Simulation summary

- amorphous GaZnO_x (Ga/Zn = 2/1), O atom (of a hydroxyl; neighbours Ga at 1.89 Å (which has 4 O), Zn at 2.07 Å (4 O); H at 0.968 Å; 0.97 Å from the defect) at interstitial H (charge -1; as a hydroxyl; nearest metals Ga at 2.4 Å, Zn at 2.6 Å, Zn at 2.7 Å, Zn at 3.1 Å and Ga at 3.2 Å): r2SCAN (remark: not checked against measurements; a learned potential made the glass; metals trap two of the electrons; without the cell's charged background, about 0.2 eV higher per unit of positive charge; with the core hole its sign may differ) O 1s binding energy shift in the initial-state approximation, relative to the O mean in the pristine film 0.72 eV, defect-induced initial-state shift in the O 1s binding energy of the same atom 1.16 eV
- Nb(110) at zero adsorbate coverage, etch step CH3F(g) → CH3 (on 3 Nb) + F (on 3 Nb) (CH3F breaking its C-F bond), 1.23 nm² slab cell: r2SCAN+rVV10 (remark: not checked against measurements) adsorption energy before reaction (negative if bound) -0.43 eV, reaction energy referenced to the separated reactants -3.86 eV
- baddeleyite-type hafnium oxide, pair made of substitutional lutetium on the hafnium site and substitutional indium on the hafnium site, charge -1, spin 1/2, about C1 symmetry, nucleus: Hf with 7 O at 2.05 to 2.21 Å, 2.1 Å from the atom with the most spin: DD-PBE0 on HSE06 geometries (remark: this charge is never the stable one) Voronoi atomic spin population ρ -0.015 electrons
- S-for-anion substituted Pca21 HfO₂, 1.56% of the anion sites, no applied stress or strain, modeled with a Hf₃₂O₆₃S cell: r2SCAN+rVV10 (remark: not checked against measurements) B_VRH 224 GPa, Hill-averaged shear modulus 117 GPa
- hexagonal lanthanum oxide in P3̄m1, substitutional titanium on the lanthanum site, charge +2, spin 1/2, about Cs symmetry, nucleus: La with 7 O at 2.33 to 2.76 Å, 2.76 Å from the atom with the most spin, mean of 2 alike: HSE06 Voronoi atomic spin population ρ -0.004 electrons, Nd↑ − Nd↓ in the atom's PAW sphere -0.002 electrons
- antipolar orthorhombic (Pbca) Hf₀.₅Zr₀.₅O₂ co-doped with 6.25 cat.% Al and 6.25 cat.% Ta, Hf₁₄Zr₁₄Al₂Ta₂O₆₄ SQS supercell, one configuration, matched to the polar phase's (001) plane at -2% biaxial strain, own lowest-energy orientation: r2SCAN+rVV10 mean net Bader charge of Al 2.60 e, mean net Bader charge of Hf 2.73 e, mean net Bader charge of Zr 2.69 e, mean net Bader charge of Ta 3.03 e, mean net Bader charge of O -1.36 e
- the transition state of the gas-phase ligand exchange IrCl(CO)3 + Si2H6 → IrH(CO)3 + SiH3SiH2Cl, singlet path, step 1 of 2: ωB97X-D3(BJ) absolute value of the imaginary frequency 156 cm⁻¹, Ir···Si separation in the additional bonding contact between the reactants 2.68 Å, Mayer bond order for the additional inter-reactant Ir-Si bond 0.28, Σq_Hirshfeld (atoms of reactant 1) 0.04 e
- the reaction CH2CCH2* → CH2CCH* + H* on Pt(111): harmonic transition-state theory on r2SCAN+rVV10//rev-vdW-DF2 (remark: the same calculation in rev-vdW-DF2 missed its lab check on barriers) log10 of the forward rate constant in s⁻¹ at 200 °C 6.4, log10 of the forward rate constant in s⁻¹ at 300 °C 7.5, log10 of the forward rate constant in s⁻¹ at 400 °C 8.4, log10 of the reverse rate constant in s⁻¹ at 300 °C, per site at unit coverages 5.6, log10 of the probability of reaction per surface impingement from the gas at 300 °C 0.0
- gaseous NbCl5(PH3), name: pentachloro(phosphine)niobium: G0W0@ωB97X-D3(BJ)//ωB97X-D3(BJ) (remark: not checked against measurements) vertical ionization energy from occupied level 13 (counted from the HOMO, degenerate levels as one) 25.2 eV
- amorphous In-Zn oxide (In:Zn = 5:1), O atom (bonded to 3 In; 3.59 Å from the defect) at interstitial H (charge -1; as a hydroxyl; nearest metals In at 2.4 Å, In at 2.7 Å, In at 2.8 Å, In at 2.8 Å and Zn at 3.2 Å): r2SCAN (remark: such values missed their lab check; a learned potential made the glass; it may ionize in a larger cell; metals trap two of the electrons, and in HSE06 such forms are almost never as stable as charge +1; includes a lasting rearrangement of the glass) ¹⁷O C_Q 4.92 MHz, asymmetry ηQ of the quadrupole coupling tensor 0.30
- gas-phase dissociative ionization e⁻ + SbMe2(OiPr) → SbMe2 + OiPr⁺ (rearranged) + 2 e⁻: B2GP-PLYP-D3(BJ)//ωB97X-D3(BJ) (remark: not checked against measurements) thermodynamic threshold energy at 0 K 8.67 eV
- 2H-stacked MoTe₂ (P63/mmc) in which antimony substitutes for 1% of the tellurium atoms (impurity density 2.6×10²⁰ cm⁻³), layered bulk crystal, periodic neutral dopants, pristine r2SCAN+rVV10 cell, no SOC: r2SCAN on r2SCAN+rVV10 geometries (remark: the same calculation in HSE06 missed its lab check) calculated dopant-induced band-gap change ΔEg between host-derived band edges -0.024 eV
- Si-site vacancy close to the interface of a ZrO₂/SiO₂ bilayer on Si(001), Si region, 7.2 Å from its upper (001) boundary with SiO₂ (interface no. 1), 4 Si in the site's first coordination shell: TASK (remark: one site in one model; a nearby site is lower; a lower state of another sort isn't counted; the same calculation in HSE06 missed its lab check) ε(+1/0) − E_VBM, Si 0.02 eV
- nickel monoaluminide in Pm3̄m, silicon atoms randomly occupying aluminum lattice sites, Al-site fraction 12%, overall site fraction 6.1/100: PBEsol atomic RMSD from ideal lattice sites 0.06 Å, ε₁,max over all cells, relative to the perfect crystal at equal volume, ±2 points 0.4 %
- the gas-phase ligand exchange MoH2(EtCp)2 + Al(CH3)3 → MoH(EtCp)2(CH3) + AlH(CH3)2: ωB97X-D3(BJ) distance between the newly bonded Mo and C atoms in the first product 2.23 Å, BO_Mayer(Mo–C) of the new bond in product 1 0.97, Mo Hirshfeld charge (first product) 0.41 e, newly formed Al–H bond distance in product 2 1.59 Å, Mayer's bond order for the new aluminum-hydrogen bond in the second-listed product 0.94, charge on the aluminum centre in the second product by Hirshfeld partitioning 0.55 e
- reaction Ir(CH₂CHCH₂)(CO)₃* + H* → Ir(CO)₃* + CH₃CHCH₂* on the Ir(100) surface: harmonic transition-state theory on rev-vdW-DF2 (remark: this method missed its lab check on barriers; only an estimate, as no saddle converged) log10 of the forward rate coefficient in s⁻¹ per surface site at 200 °C, for unit coverages of the reactants 5.4, log10 of the forward rate coefficient in s⁻¹ per surface site at 300 °C, for unit coverages of the reactants 6.7, log10 of the forward rate coefficient in s⁻¹ per surface site at 400 °C, for unit coverages of the reactants 7.6, log10 of the reverse rate constant in s⁻¹ at 300 °C, per site at unit coverages 7.0
- polar Pca2₁ phase of ZrO₂ with 6.25 cat.% Ge and 6.25 cat.% Sn, fully relaxed Zr₂₈Ge₂Sn₂O₆₄ supercell, one special quasi-random structure: PBEsol mean static relative permittivity at constant strain 29.5, static k value along the long a-axis at fixed strain 20.9, strain-clamped static dielectric constant εbb 31.3, static relative permittivity εr along the polar c-axis at constant strain 36.3
- H-free amorphous silicon oxycarbide with 9 at.% C (Si₄₂C₁₀O₆₄ model), reaction Si-O + H2S → Si-SH + H-O of one molecule with one Si-O bond, once the molecule has reacted with one 1.68 Å bond chosen for a low TS, where the attacked Si had bonds to 3 O and 1 C, and the leaving O to 2 Si with a bond angle of 125°: r2SCAN+rVV10 (remark: the glass is a bond-switching model) distance of the departing oxygen atom from the attacked silicon atom 3.58 Å, distance of the molecule's sulfur atom from the attacked silicon atom 2.16 Å, distance between the S of the molecule and the transferred H 2.08 Å, interatomic distance between the departing O and the migrating H 0.98 Å
- the reaction Ti(CH3)Cl3* → TiCl3* + CH3* on Al-terminated Al3Ti(110) precovered with 10.7 C per nm², 1.4 nm² cell: harmonic transition-state theory on r2SCAN+rVV10//rev-vdW-DF2 (remark: the same calculation in rev-vdW-DF2 missed its lab check on clean surfaces' barriers; the surface itself rearranges; the layer rearranges into a lower form than its reference; an adsorbed state may be short-lived; it may split as it lands; the layer has a lower arrangement that the search missed; counts from the reactant's rearranged layer; the top may be too high, as its layer is in a higher form than the reactant's; may include a further rebuilding of the surface) log10 of the forward rate constant in s⁻¹ at 200 °C 6.6, log10 of the forward rate constant in s⁻¹ at 300 °C 7.8, log10 of the forward rate constant in s⁻¹ at 400 °C 8.7
- α-cristobalite SiO₂(101) surface with a single-silanol density of 4.9 nm⁻², reaction O-Ni(iPr-amd)* + H2S → O-Ni(SH)* + HiPr-amd (co-reactant's ligand exchange; following O-H* + Ni(iPr-amd)2 → O-Ni(iPr-amd)* + HiPr-amd; the grafted Ni is bonded to one O and one OH of the surface; iPr-amd = N,N'-diisopropylacetamidinato), in-plane supercell area 1.63 nm²: r2SCAN+rVV10 (remark: not checked against measurements; the reference surface isn't in its lowest form; the reference surface relaxed to a lower form) adsorption energy before reaction (negative if bound) -0.66 eV, net reaction energy including product desorption, from separated reactants to separated products 0.38 eV, energy of the adsorbed products relative to the separated reactants, before desorption -0.77 eV, energy cost of desorbing the gaseous product from the surface 1.15 eV
- In₂O₃ with an amorphous structure, reaction In-O + H2 → In-H + H-O of one molecule with one In-O bond, at the TS, representative 2.23 Å In–O bond, attacked In with 6 O neighbours, leaving O with 4 In neighbours at 101°, 103°, 114° to the bond: r2SCAN+rVV10 (remark: a learned potential made the glass; reducing the cations instead may be far more favourable) distance of the departing oxygen atom from the attacked indium atom 2.97 Å, In–H attack distance (target atom to the attacking atom of the molecule) 2.26 Å, d(H_attacking–H_transferred) 0.77 Å, interatomic distance between the departing O and the migrating H 1.69 Å
- non-crystalline In–Ga–Zn oxide with [In]:[Ga]:[Zn] = 2:1:3, O atom (bonded to 1 In and 2 Zn; to 2 In and 2 Zn without the defect; 2.28 Å from the defect) at an O vacancy holding two H (charge +2; as one H on metal and a hydroxyl; the missing O was bonded to 1 Ga and 3 Zn; nearest metals Zn at 1.9 Å, Zn at 2.0 Å, Zn at 2.3 Å, Ga at 3.1 Å and Zn at 3.4 Å): LAK on r2SCAN geometries (remark: such values missed their lab check; a learned potential made the glass) ¹⁷O C_Q 3.39 MHz
- rhombohedral (R3m) InGaZnO₄ in which 6.25% of the Zn is replaced by Pb ([Pb] = 7.7×10²⁰ cm⁻³), crystalline, Ga and Zn in distinct layers, ordered neutral dopants, lattice constants fixed at pristine r2SCAN values, dopant site symmetry m, SOC neglected: LAK on r2SCAN geometries (remark: not checked against measurements) calculated center of gravity of the in-gap impurity band relative to the valence-band maximum 1.25 eV, calculated lower edge of the impurity band (IB) in the bandgap relative to EV 1.08 eV, calculated maximum energy of the in-gap impurity band (IB), referenced to Ev 1.28 eV, in-gap impurity band filling 100 %, dopant (Pb) contribution to the in-gap defect band 28 %, contribution of the atoms neighboring Pb to the in-gap impurity band 52 %
- antipolar orthorhombic (Pbca) Hf0.5Zr0.5O2 with Mg on 6.25% of the cation sites and compensating vacancies on 3.12% of the O sites, clamped to the polar phase's (001) plane at 0% biaxial strain, in its own lowest orientation, one quasi-random Hf15Zr15Mg2O62 cell: r2SCAN+rVV10 mean net Bader charge of Mg 1.77 e, mean net Bader charge of Hf 2.73 e, mean net Bader charge of Zr 2.69 e, mean net Bader charge of O -1.37 e